CH<sub>3</sub>C(N)N/Cu(111) adsorption system by rev-vdW-DF2 (remark: this method missed its lab check) => ΔE<sub>form</sub> with CH<sub>4</sub>, NH<sub>3</sub> and H<sub>2</sub> gases as the energy reference 4.14 eV
SiHCl<sub>3</sub>/NiSi(010) adsorption system, bare substrate, Pnma axes with b < a and b < c, molecularly adsorbed at 0.89 per nm² by r²SCAN+rVV10 (remark: the thin slab distorts; the surface is metastable, as it has a lower form; at best metastable, as a reacted form is lower in r2SCAN+rVV10) => sum of the net atomic Bader charges over the adsorbate -1.00 e, ΔWF on adsorption 0.29 eV
rhombohedral Sb<sub>2</sub>Te<sub>3</sub>, Zr incorporated on the Sb sublattice, best-case growth conditions for incorporation, μ_Zr = -2.74 eV and μ_Sb = 0 eV with the elemental standard states as zero by r²SCAN+rVV10 with HSE06 band edges + a hydrogenic model with r²SCAN's band mass (remark: an unsure finite-size correction; not checked against measurements) => energy of formation for net charge 0 with the electron chemical potential at the VBM 0.72 eV
CoH(PF<sub>3</sub>)<sub>2</sub>(ads) → CoH(PF<sub>3</sub>)(ads) + PF<sub>3</sub>(ads) on Co(0001) by harmonic transition-state theory on r²SCAN+rVV10//rev-vdW-DF2 (remark: the same calculation in rev-vdW-DF2 missed its lab check on barriers; an earlier saddle may be higher; the saddle is mainly another motion than the bond's breaking) => base-10 logarithm of the forward reaction rate constant in s⁻¹ at 200 °C 10.5, base-10 logarithm of the forward reaction rate constant in s⁻¹ at 300 °C 11.0, base-10 logarithm of the forward reaction rate constant in s⁻¹ at 400 °C 11.3
Mo substituting for one Si atom 4.2 Å beneath the Ru/Si-terminated (110) surface of CsCl-type RuSi by RPBE on rescaled rev-vdW-DF2 geometries (remark: the same calculation in rev-vdW-DF2 missed its lab check on pure metals) => substitution energy of Mo for Si relative to bulk Mo and bulk Si 2.15 eV
amorphous Al2O3 with 7.2 OH per nm², MoO2Cl2 adsorbed on a full inhibitor layer of butyl(dimethylamino)dimethylsilane (bound by SiMe2(nBu)(NMe2) + H* → SiC6H15* + C2H7N; 2.7 per nm²), less one molecule per cell,, 1.11 nm² cell by r²SCAN+rVV10 (remark: not checked against measurements; includes a rearrangement of the surface; one patch of a glass that a learned potential made; the reference layer relaxed to a lower form; the slab has a lower form) => E<sub>ads</sub> of the molecule (negative = bound) -1.01 eV
electron-induced dipolar dissociation of gaseous RuCl3 into Cl⁻ and RuCl2⁺ by r²SCAN-D4//ωB97X-D3(BJ) (remark: not checked against measurements) => 0 K thermochemical threshold energy 8.65 eV
the aqueous cleavage of the Si-O bond of Si(OSiH3)(OH)2-OSiH3 (a cluster model of SiO2) by water (helped by HF), 3 further explicit waters, etchant at 1 mol/L, associative path by r²SCAN-D4/SMD//B3LYP-D4 (remark: this method missed its lab check; in ωB97M-V/SMD it lies below a neighboring minimum, so is no barrier from that side) => Gibbs free energy of TS3 (Si-O bond cleavage) relative to the separated reactants at 25 °C 83.1 kJ/mol
reduced-density amorphous InGaZnO<sub>4</sub> (ρ = 5.24 g cm⁻³), O atom (bonded to 1 In and 2 Ga; 3.66 Å from the defect) at interstitial H (charge -1; as a hydroxyl; nearest metals Zn at 2.4 Å, In at 2.7 Å, Zn at 2.8 Å, In at 2.9 Å and In at 2.9 Å) by r2SCAN meta-GGA (remark: such values missed their lab check; a learned potential made the glass; it may ionize in a larger cell; metals trap two of the electrons, and in HSE06 such forms are almost never as stable as charge +1) => electric quadrupole coupling constant C_Q of the O-17 nucleus 5.91 MHz, electric field gradient asymmetry parameter 0.42
amorphous In<sub>2</sub>O<sub>3</sub>, O atom (bonded to 4 In; 3.82 Å from the defect) at interstitial H (charge +1; as a hydroxyl; nearest metals In at 2.9 Å, In at 2.9 Å, In at 2.9 Å, In at 3.1 Å and In at 3.1 Å) by HSE06 on r²SCAN geometries (remark: such values missed their lab check; a learned potential made the glass) => electric quadrupole coupling constant C_Q of the O-17 nucleus -2.35 MHz
an isolated pair of neutral C and Fe atoms, lowest electronic state found, relative to the separate atoms by scalar-relativistic Hartree-Fock (remark: not checked against measurements) => energy relative to the separated atoms at R = 0.35 Å 901.5 eV, energy relative to the separated atoms at R = 0.4 Å 646.6 eV, energy relative to the separated atoms at R = 0.45 Å 472.2 eV, energy relative to the separated atoms at R = 0.5 Å 345.4 eV, energy relative to the separated atoms at R = 0.6 Å 185.4 eV, energy relative to the separated atoms at R = 0.7 Å 100.6 eV
Rh* on Rh(111) in the presence of 11.9 preadsorbed O* per nm², surface cell area 1.01 nm² by r²SCAN+rVV10//rev-vdW-DF2 (remark: the same calculation in rev-vdW-DF2 missed its lab check on clean surfaces; the slab's lower magnetic state isn't used) => formation energy against Rh(s) 1.39 eV, adsorption energy relative to that on the clean surface (positive = destabilized) -0.23 eV
rutile SnO2 (P42/mnm), Hf on Sn's site by r²SCAN with HSE06 band edges => stable dopant charge state q (the only one) 0.00 e
gaseous Zn(OSiMe3)2⁺, doublet, cation of: bis(trimethylsiloxo)zinc by ωB97X-D3(BJ) => length of the shortest bond between central Zn and ligand O 1.740 angstrom, maximum centre-to-ligand Zn–O distance 1.794 angstrom, bond angle ∠(O–Zn–O) 177 °
a-In–Ga–Zn–O with cation ratio In:Ga:Zn = 2:1:1, In atom (bonded to 5 O; to 6 O without the defect; 2.60 Å from the defect) at an O vacancy (charge +2; the missing O was bonded to 2 In, 1 Ga and 1 Zn; nearest metals Zn at 2.2 Å, Ga at 2.4 Å, In at 2.4 Å, In at 2.6 Å and Zn at 3.5 Å) by HSE06 on r²SCAN geometries (remark: such values missed their lab check, which had only other elements; a learned potential made the glass) => ¹¹⁵In NMR quadrupolar coupling parameter C_Q 303 MHz
monolayer MoS2, with one top S in 16 missing, etch step SF6(g) → F (on 3 Mo) + SF5 (near the surface, with no covalent bond to it), where the SF5 is held as an anion (SF6 breaking its S-F bond), 1.40 nm² surface cell by HSE06-D3(BJ)//r²SCAN+rVV10 (remark: not checked against measurements) => barrier height ΔE‡ above the adsorbed pre-reaction complex 1.35 eV, TS energy relative to isolated reactants 1.00 eV, back-reaction barrier 1.64 eV, effective activation energy E<sub>a</sub>,eff (greatest rise from any state to any later state) 1.35 eV